First-principles data

DD-PBE0 on HSE06 geometries predicts that a defect pair of Ga replacing Al and Ti replacing Al in wurtzite AlN [P6_3mc] (charge 0, spin 1/2, about C1 symmetry, nucleus: N with 2 Al at 1.87 Å, 1 Ga at 1.93 Å and 1 Ti at 2.05 Å, 2.05 Å from the atom with the most spin) has a ¹⁴N isotropic hyperfine coupling constant of -3.31 MHz, a nitrogen-14 anisotropic hyperfine parameter (A∥ − a)/2 of 0.96 MHz, a ¹⁴N quadrupole coupling constant e²qQ/h of 1.00 MHz and a spin-up minus spin-down electron count in the atom's Voronoi cell of 0.024 electrons.
PBEsol on HSE06 geometries predicts that Li on Ga's site next to interstitial Li in wurtzite GaN [P63mc] (charge 0, spin 1/2, about Cs symmetry, nucleus: N with 4 Ga at 1.93 to 1.95 Å, 2.98 Å from the atom with the most spin, mean of 2 alike) has a ¹⁴N isotropic hyperfine coupling constant of 2.12 MHz, a nitrogen-14 anisotropic hyperfine parameter (A∥ − a)/2 of 2.91 MHz, a ¹⁴N quadrupole coupling constant e²qQ/h of 0.32 MHz and a spin-up minus spin-down electron count in the atom's Voronoi cell of 0.054 electrons.
r²SCAN on HSE06 geometries gives Mn replacing B in BN [F-43m] (charge 0, spin 2, about D2d symmetry, nucleus: N with 4 B at 1.54 to 1.57 Å, 3.99 Å from the atom with the most spin, mean of 4 alike) (remark: the ground state is unsure; in a test radical the isotropic part was over 25% off the all-electron value) a ¹⁴N isotropic hyperfine coupling constant of 1.30 MHz and a nitrogen-14 anisotropic hyperfine parameter (A∥ − a)/2 of 0.21 MHz.